Simulation summary

Task: estimate the r2SCAN+rVV10 on rev-vdW-DF2 geometries result for an ordered monolayer of the thiol C12H26S (R-SH → RS* + ½ H2, R = dodecyl) on bare NiAl(110) (3.46 molecules per nm², 2 per cell) (remark: not checked against measurements).
Answer: energy of reaction per attached molecule starting from the unfunctionalised substrate and the gas (negative if downhill) -2.23 eV and Φ_bare 4.87 eV

Task: estimate the r2SCAN meta-GGA result for an O atom (bonded to 1 In and 3 Zn; 3.21 Å from the defect) at an O vacancy holding one H (charge +1; as H on metal; the missing O was bonded to 2 In and 2 Zn; nearest metals Zn at 2.0 Å, In at 2.1 Å, In at 2.4 Å, Zn at 2.5 Å and Zn at 3.5 Å) in amorphous multicomponent oxide with In, Ga and Zn cations in a mole ratio of 2:1:3 (remark: not checked against measurements; a learned potential made the glass; without the cell's charged background, about 0.2 eV higher per unit of positive charge; with the core hole its sign may differ).
Answer: initial-state contribution to the O 1s binding energy shift from the average over O atoms in the defect-free film -0.21 eV and O 1s binding energy shift without final-state effects, relative to the same atom in the absence of the defect 0.20 eV

Q: What does LAK ΔSCF on r2SCAN geometries give for a Ga atom (neighbours O at 1.78, 1.83, 1.84 and 1.96 Å; nearest metal Ga at 2.79 Å; 3.25 Å from the defect) at an O vacancy (charge +2; the missing O was bonded to 3 Ga; nearest metals Ga at 1.9 Å, Ga at 2.1 Å, Ga at 2.4 Å, Ga at 3.3 Å and Ga at 3.3 Å) in amorphous In-Ga-Zn oxide (In:Ga:Zn = 1:3:2) (remark: not checked against measurements; a learned potential made the glass; includes a lasting rearrangement of the glass; without the cell's charged background, about 0.2 eV higher per unit of positive charge)?
A: The Ga 2p core-level shift (CLS) from the mean Ga binding energy in the pristine film is 0.59 eV.

Q: What does r2SCAN ΔSCF on r2SCAN+rVV10 geometries give for an N atom (in C12H33HfN4; bonded to 2 C and Hf; one of 3 alike) of reacted Hf(NEtMe)4 (turned into C12H33HfN4 (with H from the slab, on O)) on amorphous HfO2 surface with OH at an areal density of 6.7 nm⁻² (adsorbed at an areal density of 0.42/nm²) (remark: its lab check passed, but had no case like this; one small patch, and a learned potential made the glass; other products may be lower)?
A: The EB(N 1s) (adsorbate-free surface E_vac = 0, calibrated to one experimental line) is 401.56 eV.

Task: estimate the rev-vdW-DF2 result for the SiH2Cl2* → SiH2Cl* + Cl* elementary reaction on Si-terminated Mo3Si ((110) facet) with an Cl precoverage of 8.9 per nm² (1.35 nm² of surface per periodic cell) (remark: not checked against measurements; it may split as it lands; the layer rearranges into a higher form than its reference, and a lower one may exist).
Answer: reaction energy relative to isolated adsorbed species, without coadsorbate interactions 1.92 eV

Q: What does LAK on r2SCAN geometries give for an O atom (bonded to 2 In and 1 Ga; 3.53 Å from the defect) at an O vacancy (charge +2; the missing O was bonded to 1 In and 2 Ga; nearest metals Ga at 2.4 Å, In at 2.5 Å, Ga at 2.5 Å, In at 3.1 Å and Ga at 3.6 Å) in amorphous In-Ga oxide (In:Ga = 1:2) (remark: such values missed their lab check; a learned potential made the glass; includes a lasting rearrangement of the glass)?
A: The ¹⁷O quadrupole coupling constant (C_Q) is 5.05 MHz.

Task: estimate the r2SCAN+rVV10//rev-vdW-DF2 result for gaseous Ti2(thd)2(OiPr)6 in the saturated vapor over solid Ti2(thd)2(OiPr)6 (hypothetical molecular crystal, packing as in the Hf analogue, space group P-1, 1 formula unit per primitive cell, disorder removed by choosing one ordered arrangement) (remark: the same calculation in rev-vdW-DF2 missed its lab check on differences between like compounds; melting and decomposition are ignored; a very soft mode may overstate the entropy and pressure).
Answer: mole fraction at T(P_vap = 1 Torr) 5.6e-05

Task: estimate the transition-state theory with Eckart tunneling on ωB97M-V//ωB97X-D3(BJ) (ωB97X-V for some structures) result for the gas-phase protolysis Ru(CH3)Cp(CO)2 + HCOOH → Ru(HCOO)(CH3)(CO)2 + CpH (remark: this method missed its lab check on rates; part of the path wasn't followed, so the barrier may be higher).
Answer: log10(k∞/cm³ molecule⁻¹ s⁻¹) at 100 °C -35.7, log10(k∞/cm³ molecule⁻¹ s⁻¹) at 200 °C -31.3, log10(k∞/cm³ molecule⁻¹ s⁻¹) at 300 °C -28.4 and log10(k∞/cm³ molecule⁻¹ s⁻¹) at 400 °C -26.3

Task: estimate the DFT-LDA result for AlN with 33.3% cation-site Y doping in the layered-hexagonal (h-BN-type) phase, layers held planar (in-plane cell vectors of the wurtzite phase's (0001) plane scaled by +2% biaxial strain, one special quasi-random Al32Y16N48 cell) (remark: not checked against measurements).
Answer: relative energy with respect to the wurtzite film 202.6 meV per formula unit

Task: estimate the r2SCAN molecular dynamics result for the recoil ejection of H from the surface of HF-modified H-Si(110) (originally one H on each top Si, 0.8 HF/nm² added) (individual trajectory of hydrogen recoiling perpendicularly outward from 1.14 Å below the slab's highest atom, initial kinetic energy 4.007 eV, 1 H–Si bond to the surface, 0 K, 1.25 nm² cell).
Answer: vertical rise Δz of H at 1.98 fs 0.54 Å, vertical rise Δz of H at 4.24 fs 1.06 Å, vertical rise Δz of H at 7.33 fs 1.57 Å, vertical rise Δz of H at 12.41 fs 2.06 Å, vertical rise Δz of H at 20.51 fs 2.57 Å and vertical rise Δz of H at 31.01 fs 3.05 Å

Task: estimate the RPBE on r2SCAN geometries result for the point defect Zn_{Ir} in IrO2 (#136) (remark: not checked against measurements).
Answer: heat of solution of zinc (references: bulk Zn and bulk Ir) -1.20 eV

Q: What does r2SCAN ΔSCF on r2SCAN+rVV10 geometries give for a Si atom (in C3H9Si; bonded to 3 C, and to 3 Ru of the surface) of the adsorbed product of the step SiMe3(NMe2) → SiMe3* + NMe2* on bare Ru(0001) slab (adsorbed at an areal density of 0.99/nm²) (remark: not checked against measurements; the product may have lower forms)?
A: The core-level Si 2p3/2 binding-energy shift (relative to Si bonded to N and 3 C in gaseous SiMe3(NMe2), after adding the adsorbate-free surface's work function) is -1.07 eV, the initial-state part of the Si 2p3/2 shift (relative to Si bonded to N and 3 C in gaseous SiMe3(NMe2), after adding the adsorbate-free surface's work function) is 1.70 eV and the final-state (screening) part of the Si 2p3/2 shift (relative to Si bonded to N and 3 C in gaseous SiMe3(NMe2), after adding the adsorbate-free surface's work function) is -2.77 eV.